## bare Cu(100), reaction Ru(tmm)(CO)3 → Ru(tmm)(CO)2* + CO* (Ru(tmm)(CO)3 = tricarbonyl(trimethylenemethane)ruthenium), 1.01 nm² cell
r2SCAN+rVV10 results
remark: not checked against measurements
reaction energy to the adsorbed products relative to the separated reactants (annealed surface): -2.16 eV

## 0.25 ML O(hcp)/Ru(0001) in the (2×2) phase, reaction Hf(OtBu)4 → Hf(OtBu)3* + OtBu* (Hf(OtBu)4 = tetrakis(tert-butoxo)hafnium), simulation cell cross-section 1.76 nm²
optB88-vdW//r2SCAN+rVV10 results
remark: r2SCAN+rVV10 missed its lab check on barriers; includes a rearrangement of the surface; the saddle covers only part of the step; the saddle may be that of another motion
activation energy Ea referenced to the adsorbed state: 0.35 eV

## clean (100) surface of TiN, reaction Ru(EtCp)(NC4H4) → C11H12NRu* + H* (by C-H scission, on the surface's metal atoms; Ru(EtCp)(NC4H4) = (ethylcyclopentadienyl)(pyrrolyl)ruthenium), in-plane cell area 1.16 nm², pressure of the gas 10 Pa
transition-state theory on rev-vdW-DF2//r2SCAN+rVV10 results
remark: this method missed its lab check on sticking probabilities; a lower, reacted state exists; a structure isn't fully relaxed
log10 of the rate constant from the adsorbed state in s⁻¹ at 250 °C: 3.8

## clean W(110), tris(cyclopentadienyl)lanthanum adsorbed on a full inhibitor layer of aniline (bound by aniline → C6H6N* + ½ H2; 2.7 per nm²), less one molecule per cell,, in-plane cell area 1.48 nm², pressure of the gas 10 Pa
transition-state theory on r2SCAN+rVV10 results
remark: not checked against measurements; with estimated vibrations
log10 of the fractional coverage of physisorbed or chemisorbed intact molecules in equilibrium with the gas at 250 °C, not counting reactions: 0.0

## w-CoO(0001) with a bridging OH density of 5.7 × 10¹⁴ cm⁻² (Co native oxide model), reaction [C4H9O3P]H* + Ru(EtCp)2 → [C4H9O3P]Ru(EtCp)* + EtCpH (Ru(EtCp)2 = bis(ethylcyclopentadienyl)ruthenium) at a full inhibitor layer of butylphosphonic acid (bound by BuPO3H2 → PC4H10O3* + H*; 2.8 per nm²), in-plane cell area 1.40 nm², pressure of the gas 10 Pa
transition-state theory on optB88-vdW//r2SCAN+rVV10 results
remark: not checked against measurements; an unconfirmed saddle; this method nearly closes the oxide's gap; with estimated vibrations
Arrhenius activation energy at 250 °C, relative to the adsorbed state: 1.61 eV
log10 of the rate constant from the adsorbed state in s⁻¹ at 250 °C: -2.2
lg(k_rev/s⁻¹), T = 250 °C: 6.0
log10 of the site-normalised forward rate (s⁻¹) at 250 °C, reverse step neglected: -4.9

## a-SiO2 (4.1 OH/nm²), reaction C6H15Si* + H2 → C6H16Si + H* at a full inhibitor layer of butyl(dimethylamino)dimethylsilane (bound by SiMe2(nBu)(NMe2) + H* → SiC6H15* + C2H7N; 2.1 per nm²), simulation cell cross-section 1.45 nm²
optB88-vdW//r2SCAN+rVV10 results
remark: r2SCAN+rVV10 missed its lab check on layers' densities and losses; one patch of a glass that a learned potential made; the slab has a lower form
activation energy Ea referenced to the adsorbed state: 2.51 eV
ΔETS (vs. separated reactants): 2.44 eV
E(adsorbed products) − E(separated reactants): 1.20 eV
reaction energy between isolated reactants and isolated products: 2.01 eV
desorption energy E_des of the gas-phase product: 0.81 eV

## hydroxylated wurtzite ZnO(0001), with 5.6 bridging OH per nm², reaction O-H* + HfCp(NMe2)3 → O-Hf(C5H5)(NMe2)2* + HNMe2 (HfCp(NMe2)3 = (cyclopentadienyl)tris(dimethylamido)hafnium), 1.08 nm² cell
rev-vdW-DF2//r2SCAN+rVV10 results
remark: r2SCAN+rVV10 missed its lab check on barriers; a lower path may exist; other bonds change too; the polar slab has an unscreened field
ΔETS (vs. separated reactants): -1.75 eV

## clean Mo(110), MoF6 adsorbed on a full inhibitor layer of butanal (bound by butanal → C4H7O* + ½ H2; 5.9 per nm²), less one molecule per cell,, in-plane cell area 1.54 nm², pressure of the gas 10 Pa
transition-state theory on optB88-vdW//r2SCAN+rVV10 results
remark: not checked against measurements; it binds more strongly between the inhibitors; the adsorbed precursor is ionized, so this holds only at about one per cell; with estimated vibrations
log10 of the fractional coverage of physisorbed or chemisorbed intact molecules in equilibrium with the gas at 400 °C, not counting reactions: -0.3

## a-HfO2 (6.7 OH/nm²), reaction [C2H5O]* + Hf(NEtMe)4 → NEtMe* + [C2H5O]Hf(NEtMe)3 (Hf(NEtMe)4 = tetrakis(ethylmethylamido)hafnium) at a full inhibitor layer of ethanol (bound by EtOH + OH* → C2H5O* + H2O; 5.9 per nm²), in-plane cell area 1.19 nm², pressure of the gas 10 Pa
transition-state theory on HSE06-D3(BJ)//r2SCAN+rVV10 results
remark: not checked against measurements; from a constrained structure, not a true saddle; one patch of a glass that a learned potential made; with estimated vibrations
lg(k_rev/s⁻¹), T = 250 °C: -10.6
log10 of the reactive sticking coefficient at 250 °C: -32.1

## β-Si3N4(0001) with 6.0 OH and 6.0 NH per nm², carrying the product of O-H* + Ru(dmpd)2 → O-Ru(dmpd)* + Hdmpd, H2 adsorbed, simulation cell cross-section 1.50 nm²
optB88-vdW//r2SCAN+rVV10 results
remark: not checked against measurements; the precursor's own reaction is doubtful; the slab has a lower form
ΔE_ads for the molecularly adsorbed state (negative = stable): -0.18 eV

## hydroxylated h-La2O3(0001) with 10.0 OH nm⁻², reaction O-H* + HfCp(NMe2)3 → O-Hf(NMe2)3* + CpH (HfCp(NMe2)3 = (cyclopentadienyl)tris(dimethylamido)hafnium), in-plane cell area 1.20 nm², pressure of the gas 10 Pa
transition-state theory on ωB97M-V//r2SCAN+rVV10 results
remark: r2SCAN+rVV10 missed its lab check on sticking probabilities; a lower path may exist; includes a rearrangement of the surface; other bonds change too; the slab has a lower form; the surface has many forms, and lower ones may exist; with estimated vibrations
log10 of the rate constant from the adsorbed state in s⁻¹ at 250 °C: 6.9

## Ge(100)-2×1:H, with a single H on every dimer atom, MoOCl4 adsorbed, simulation cell cross-section 1.28 nm²
transition-state theory on optB88-vdW//r2SCAN+rVV10 results
remark: not checked against measurements; an electron probably moves on adsorption
Arrhenius activation energy Ea,des for desorption of the intact molecule, T = 250 °C: 1.02 eV
decadic logarithm of the molecular desorption rate constant in s⁻¹ at 150 °C: 4.0
decadic logarithm of the molecular desorption rate constant in s⁻¹ at 250 °C: 6.4
decadic logarithm of the molecular desorption rate constant in s⁻¹ at 350 °C: 8.0
decadic logarithm of the molecular desorption rate constant in s⁻¹ at 450 °C: 9.1